First-principles data

vanadium cobalt silicide (VCoSi) (Pnma), (013) slab
functional: DFT-r2SCAN
surface energy γ: 2.67 J/m²

manganese cobalt nickel germanide (MnCo3Ni4Ge4) (Pnnm)
functional: DFT-r2SCAN
bulk elastic modulus: 167 GPa

Mn2WO7 (P21/c)
functional: r²SCAN+U+rVV10
ρ_calc: 6.77 g cm⁻³
decomposition energy (negative if stable): 49 meV atom⁻¹

scandium bismuth arsenide (ScBi3As4) (R-3m)
functional: r²SCAN+rVV10
volume per atom: 25.1 Å3/atom

Nb4C3N (R-3m)
functional: DFT-r2SCAN
ρ_calc: 7.84 g cm⁻³
decomposition energy (negative if stable): 45 meV atom⁻¹
E_coh: 7.44 eV per atom
DOS at the Fermi level: 0.30 per eV per atom

NbSeO4 (Cmm2)
functional: r²SCAN+rVV10
theoretical energy gap: 1.44 eV

molybdenum germanide (Mo22Ge19) (P-1)
functional: the learned potential PET-MAD, at its own relaxed structure and not DFT's
equilibrium volume predicted by a machine-learned interatomic potential: 15.51 Å3/atom
formation energy ΔE_f with structures relaxed and evaluated by a machine-learned interatomic potential: 0.001 eV per atom
formation energy with respect to competing phases, with relaxations and energies from the same ML interatomic potential: 147 meV atom⁻¹

NbV2O6 (Pca21)
functional: r²SCAN+U
theoretical lowest direct bandgap: 0.88 eV

intermetallic Na3In3Sn5 (P-43m), (110) slab
functional: r²SCAN+rVV10
surface energy γ: 0.56 J/m²

intermetallic NbRuIn2Sn3 (P-42_1m), without spin polarization
functional: DFT-r2SCAN
volume per atom: 22.4 Å3/atom

SrScO (P2/m)
functional: DFT-r2SCAN
ΔE_f: -2.01 eV per atom

intermetallic Cu2NiIn (R3m), without spin polarization
functional: DFT-r2SCAN
theoretical energy gap: 0.00 eV

manganese aluminum boride (MnAlB) (C2/m)
functional: DFT-r2SCAN
spin-spiral energy gain over the lowest collinear state: 0.0 meV per magnetic atom
fractional lowering of the spin-twist energy by competing exchange: 20 %
spin-spiral turn angle between the closest neighbors that turn, measured from collinear alignment: 0.00 degrees
turn angle per unit length of the magnetic spiral: 0 ° per nm

MgSO3·5H2O (P1)
functional: r²SCAN+rVV10
total magnetic moment per atom: 0.00 μ_B/atom

vanadium manganese carbide (VMn2C) (Pnma), (101) slab
functional: DFT-r2SCAN
WF: 3.86 eV

AgHgF2 (I4/mmm)
functional: DFT-HSE06
theoretical lowest direct bandgap: 2.35 eV